Simulation summary

According to vdW-DF-C09, the (1 1 0) facet of TiMnFeCo (F-43m) (8.1-Å-thick slab) (remark: doubtful) has a net moment of 1.3 μB per atom.